{"compound": "Co5Pt2", "space_group": "C2/m", "method": "N12", "net spin moment [μ_B/atom]": 1.28}
{"compound": "As₂Nb₃P₂Ta(0 1 0) surface", "space_group": "Cm", "system": "6.8 Å thick film", "method": "PBEsol", "workfunction [eV]": 4.72}
{"compound": "HfS₉SeSn₄", "space_group": "Cm", "method": "MACE-MPA-0 (machine-learned potential)", "remark": "doubtful: it includes the strain energy of another functional's geometry", "formation energy from the elements [eV/atom]": -0.58}
{"compound": "GaMg₃Zn₈", "space_group": "Cm", "system": "v_Zn⁰ (site 2 of 4), 36-site supercell, all Δμ = 0 relative to the elemental phases", "method": "OFR2", "remark": "doubtful: it includes the strain energy of another functional's geometry", "formation energy [eV]": 0.36}
{"compound": "Pu2Rh2In", "space_group": "P4/mbm", "method": "PBEsol+SOC", "net spin moment [μ_B/atom]": 1.74}
{"compound": "F₆KOs", "space_group": "R-3", "method": "r2SCAN", "lattice constant a [Å]": 7.391, "c-axis length [Å]": 7.327, "lab value": "a = 7.487, c = 7.487 Å (rhombohedral, X-ray powder diffraction)"}
{"compound": "GeSeTe₃Zr", "space_group": "Cmc2₁", "system": "two-dimensional (2D) nanosheet, thickness 1 layer", "method": "LDA", "electron band mass [m₀]": 0.43}
{"compound": "Pt3Al", "space_group": "I4/mcm", "system": "Ag substituting for Al, 1 in 8", "method": "PET-MAD-S 1.6 (machine-learned potential)", "substitution energy E_sub [eV]": 3.12}
{"compound": "Co₂Ni₂Pt", "system": "(10-11) surface slab, roughly 9 angstroms thick, using the ordered phase's crystallographic axes, outermost cobalt atoms replaced by manganese", "method": "HSE06", "net spin moment [μ_B/atom]": 1.42}
{"compound": "MgPtIn", "system": "(100) film, about 14 Å thick, with Al for the outermost In", "method": "r2SCAN", "density of states N(E) averaged over approximately E_F ± 0.2 eV [states/eV per atom]": 0.236}
{"compound": "MnCo2", "space_group": "Cmcm", "method": "PET-OMat-S (machine-learned potential)", "mean atomic volume [Å^3/atom]": 10.5}
{"compound": "CoCuPt₂(11-20) surface", "space_group": "R3m", "system": "6.7 Å thick film", "method": "r2SCAN", "mean nearest-neighbour distance [Å]": 2.484, "film thickness (nucleus to nucleus) [Å]": 5.330, "shortest interatomic distance [Å]": 2.322}
{"compound": "RuTi₃Zn₂", "system": "(101) surface slab, t_film ≈ 9 Å, surface ∥ parent {310}_cubic", "method": "PBEsol+DMFT", "calculated bandgap [eV]": 0.00}
{"compound": "AgAu₅Pd₆", "space_group": "P2/m", "method": "EAM (force field)", "remark": "without LO-TO splitting", "maximum zone-center phonon frequency (no LO-TO splitting) [cm-1]": 180}
{"compound": "HfMoSb₄", "space_group": "Cm", "method": "PET-MAD-S 1.6 (machine-learned potential)", "formation energy from the elements [eV/atom]": -0.21}
{"compound": "BCr₂", "space_group": "I4/mcm", "system": "Cl_B, with 12.5% chlorine", "method": "r2SCAN-L", "density of states N(E) averaged over approximately E_F ± 0.4 eV [states/eV per atom]": 0.877}
{"compound": "CsMgTlCl6", "space_group": "P312", "method": "HSE06", "formation energy from the elements [eV/atom]": -1.52}
{"compound": "MnRh₂Sc", "space_group": "Fm-3m", "system": "Au_Rh, substituted fraction x = 1/16", "method": "LDA", "density of states N(E) averaged over approximately E_F ± 0.4 eV [states/eV per atom]": 0.510, "DOS spin polarization near E_F [%]": 31.88, "largest single-site spin moment (m_max) [Bohr magnetons]": 3.606}
{"compound": "P₃Sr₂Zn₂", "space_group": "P-1", "method": "PBE0", "calculated widest DOS gap near the Fermi level E_F [eV]": 1.444, "calculated HOMO-LUMO energy gap ΔE_HL [eV]": 1.444}
{"compound": "Ag₃S₃Te", "space_group": "P2₁/m", "method": "r2SCAN", "mean atomic volume [Å^3/atom]": 23.3}
{"compound": "As₂AuCuK₄", "space_group": "C2/m", "method": "MS1", "calculated bandgap [eV]": 1.28}
{"compound": "S₅SeSn₃", "system": "P_S (site 2 of 2) in a sheet, substituted fraction x = 1/20", "method": "HSE06", "net spin magnetisation per cell [Bohr magnetons]": 1, "largest single-site spin moment (m_max) [Bohr magnetons]": 0.326}
{"compound": "Ga₃La(0 0 1) surface", "space_group": "C2/m", "system": "20.8 Å thick film", "method": "r2SCAN", "mean nearest-neighbour distance [Å]": 2.709, "film thickness (nucleus to nucleus) [Å]": 19.79, "shortest interatomic distance [Å]": 2.476}
{"compound": "PtNi3GeSi3", "space_group": "R3", "system": "Co substituting for Pt, 1 in 4", "method": "HSE06", "substitution energy E_sub [eV]": 0.14}
{"compound": "Hg2SnGeAs2P2", "space_group": "C2", "method": "r2SCAN", "energy of mixing ΔE_mix (reference states: Hg₂SnGeAs₄ and Hg₂SnGeP₄, both in space group I-4) [meV/atom]": 5.784}
{"compound": "Rb2MoWCl12", "space_group": "R-3m", "method": "PBEsol", "formation energy from the elements [eV/atom]": -1.20}
{"compound": "ZrTa2Ir9", "space_group": "P4/mmm", "system": "neutral H interstitial, 24-atom cell, from the pure elements", "method": "PBEsol", "formation energy [eV]": 0.15}
{"compound": "BrCsI₂", "space_group": "Pnma", "method": "PBEsol", "mean atomic volume [Å^3/atom]": 42.5}
{"compound": "La2PtSe", "space_group": "P63/mmc", "method": "PET-OMAD-S (machine-learned potential)", "mean atomic volume [Å^3/atom]": 27.7}
{"compound": "Nb2Sn3S6Se4", "space_group": "Cm", "system": "sheet, 1 layer", "method": "rVV10", "remark": "doubtful: the gap is so narrow that the bands may be inverted", "orientationally averaged effective hole mass (harmonic average) [m₀]": 0.340}
{"compound": "Ag₂Ba₂CoO₂Se₂(1 0 0) surface", "space_group": "I4/mmm", "system": "8.1 Å thick film", "method": "r2SCAN", "remark": "doubtful: the cell isn't fully relaxed", "density of states N(E) averaged over approximately E_F ± 0.2 eV [states/eV per atom]": 0.162, "DOS spin polarization near E_F [%]": -24.81, "largest single-site spin moment (m_max) [Bohr magnetons]": 2.351}
{"compound": "Mo₃Nb₂Ti", "space_group": "Cmm2", "method": "HSE03", "density of states N(E) averaged over approximately E_F ± 0.2 eV [states/eV per atom]": 0.854}